| compound | space group | system | functional | remark | result |
|---|---|---|---|---|---|
| hexagonal TiFeAs | #189 | - | DFT (r2SCAN) | - | near-Fermi-level density of states (DOS, window half-width ≈ 0.4 eV) 0.732 states/eV per atom |
| orthorhombic HfPd₆Zn₅ | #65 | neutral Zn on the Pd site (Zn_Pd) (next to 2 Hf, 4 Pd and 6 Zn), supercell of 36 atoms | DFT-PBEsol | - | near-Fermi-level density of states (DOS, window half-width ≈ 0.4 eV) 0.363 states/eV per atom |
| rhombohedral Ti₃VCN₃ | #160 | N-site B (B_N) (site 2 of 3), sublattice concentration 1/12 | DFT-PBEsol | - | near-Fermi-level density of states (DOS, window half-width ≈ 0.4 eV) 0.407 states/eV per atom |
| hexagonal MnNi₆Sb | #187 | Ni-site Pd (Pd_Ni) (site 2 of 2), sublattice concentration 1/18 | DFT-PBEsol | not the ground state | near-Fermi-level density of states (DOS, window half-width ≈ 0.4 eV) 1.098 states/eV per atom; spin polarization near E_F 6.04 %; net spin magnetic moment per cell 13.73 μ_B; largest local magnetic moment (spin contribution) 3.429 μ_B |
| monoclinic Nb₅CrCN₅ | #6 | Nb-site Ti (Ti_Nb) (site 2 of 5), sublattice concentration 1/10 | r2SCAN+rVV10 | not the ground state | near-Fermi-level density of states (DOS, window half-width ≈ 0.4 eV) 0.373 states/eV per atom; spin polarization near E_F 6.42 %; net spin magnetic moment per cell 5.747 μ_B; largest local magnetic moment (spin contribution) 2.722 μ_B |
| rhombohedral Ca₃Cu₇MgZn | #166 | - | MS-PBEl | - | near-Fermi-level density of states (DOS, window half-width ≈ 0.4 eV) 0.468 states/eV per atom |
| orthorhombic RuAl₆ | #63 | - | BEEF-vdW | - | near-Fermi-level density of states (DOS, window half-width ≈ 0.4 eV) 0.282 states/eV per atom |
| hexagonal Fe₇B₃ | #186 | neutral C at an interstitial site (Cᵢ), supercell of 40 atoms | DFT (LDA) | - | near-Fermi-level density of states (DOS, window half-width ≈ 0.4 eV) 0.983 states/eV per atom; spin polarization near E_F -21.00 %; net spin magnetic moment per cell 45.6 μ_B; largest local magnetic moment (spin contribution) 1.893 μ_B |
| cubic Mo₆CoRh | #200 | - | SCAN | - | near-Fermi-level density of states (DOS, window half-width ≈ 0.4 eV) 0.974 states/eV per atom; spin polarization near E_F -7.97 %; largest local magnetic moment (spin contribution) 1.786 μ_B |
| hexagonal La₂Rh₃Ge | #194 | - | DFT-PBEsol | - | near-Fermi-level density of states (DOS, window half-width ≈ 0.4 eV) 0.656 states/eV per atom |
| triclinic Sn₂S₃Te | #1 | neutral O at an interstitial site (Oᵢ), supercell of 24 atoms | rVV10 | - | near-Fermi-level density of states (DOS, window half-width ≈ 0.4 eV) 0.254 states/eV per atom |
| IrNi2 | I4/mmm | Pt substituting for Ir, 11.1% Pt | DFT (r2SCAN) | - | near-Fermi-level density of states (DOS, window half-width ≈ 0.4 eV) 1.601 states/eV per atom |
| rhombohedral Mg₅Al₉ | #166 | neutral Mg on the Al site (Mg_Al) (site 2 of 3), supercell of 56 atoms | HISS | - | near-Fermi-level density of states (DOS, window half-width ≈ 0.4 eV) 0.353 states/eV per atom |
| hcp Al | P63/mmc | Pb substituting for Al, 1 in 48 | DFT (LDA) | - | near-Fermi-level density of states (DOS, window half-width ≈ 0.4 eV) 0.446 states/eV per atom |
| tetragonal WGeSi | #107 | - | BLYP | - | near-Fermi-level density of states (DOS, window half-width ≈ 0.4 eV) 0.201 states/eV per atom |
| monoclinic Sr₆Au₉Ag₃Al₁₀Cd₂ | #3 | closely spaced dopants | r2SCAN+SOC | - | near-Fermi-level density of states (DOS, window half-width ≈ 0.4 eV) 0.449 states/eV per atom |
| tetragonal MgLa₂Au₃Ga₄ | #115 | neutral Ga vacancy (V_Ga) (site 3 of 3), supercell of 30 atoms | DFT (r2SCAN) | - | near-Fermi-level density of states (DOS, window half-width ≈ 0.4 eV) 0.487 states/eV per atom |
| orthorhombic Au₅Ag₆Sn | #71 | neutral Au vacancy (V_Au) (site 2 of 3), supercell of 36 atoms | DFT (LDA) | - | near-Fermi-level density of states (DOS, window half-width ≈ 0.4 eV) 0.285 states/eV per atom |
| trigonal Ba₃SrMg₈ | #156 | - | hybrid DFT (HSE06) | - | near-Fermi-level density of states (DOS, window half-width ≈ 0.4 eV) 0.673 states/eV per atom |
| La8SiBi5 | I-4 | neutral He interstitial, 28-atom cell | DFT (r2SCAN) | - | near-Fermi-level density of states (DOS, window half-width ≈ 0.4 eV) 0.836 states/eV per atom |
| monoclinic Mo₂SiGe₃ | #8 | - | hybrid DFT (HSE06) | - | near-Fermi-level density of states (DOS, window half-width ≈ 0.4 eV) 0.091 states/eV per atom |
| hexagonal Au₃Ag₂Bi₃ | #193 | Ag-site In (In_Ag), sublattice concentration 1/8 | r2SCAN+SOC | - | near-Fermi-level density of states (DOS, window half-width ≈ 0.4 eV) 0.382 states/eV per atom |
| NbMo3S7Se | Pm | neutral Se-on-Mo antisite (next to 6 S), 24-atom cell | rev-vdW-DF2 | - | near-Fermi-level density of states (DOS, window half-width ≈ 0.4 eV) 0.232 states/eV per atom |
| Cu3Au-type MnPt₃ | - | Pt-site Ir (Ir_Pt), with 16.7% iridium | vdW-DF-cx | - | near-Fermi-level density of states (DOS, window half-width ≈ 0.4 eV) 0.870 states/eV per atom; spin polarization near E_F 40.71 %; net spin magnetic moment per cell 7.743 μ_B; largest local magnetic moment (spin contribution) 3.619 μ_B |
| tetragonal ZnGa₅O₈ | #119 | - | HSE03 | - | near-Fermi-level density of states (DOS, window half-width ≈ 0.4 eV) 0.074 states/eV per atom |
| orthorhombic AuCu₃ | #47 | - | DFT (r2SCAN) | - | near-Fermi-level density of states (DOS, window half-width ≈ 0.4 eV) 0.283 states/eV per atom |
| TaCuGe | Pnma | neutral Ge vacancy, 24-atom cell | r2SCAN+SOC | - | near-Fermi-level density of states (DOS, window half-width ≈ 0.4 eV) 0.338 states/eV per atom |
| ZrIrRhIn | I-4m2 | - | vdW-DF-C09 | - | near-Fermi-level density of states (DOS, window half-width ≈ 0.4 eV) 0.330 states/eV per atom |
| orthorhombic TiCuAl₆ | #65 | neutral Ti vacancy (V_Ti), supercell of 32 atoms | DFT-PBEsol | - | near-Fermi-level density of states (DOS, window half-width ≈ 0.4 eV) 0.410 states/eV per atom |
| orthorhombic In₅AlAs₃Sb₃ | #38 | - | DFT (r2SCAN) | - | near-Fermi-level density of states (DOS, window half-width ≈ 0.4 eV) 0.385 states/eV per atom |
| orthorhombic RuNiGaAl | #47 | Al-site Sn (Sn_Al), sublattice concentration 1/8 | hybrid DFT (HSE06) | - | near-Fermi-level density of states (DOS, window half-width ≈ 0.4 eV) 0.229 states/eV per atom |
| tetragonal Sc₂ZrZn | #123 | - | hybrid DFT (HSE06) | - | near-Fermi-level density of states (DOS, window half-width ≈ 0.4 eV) 0.760 states/eV per atom |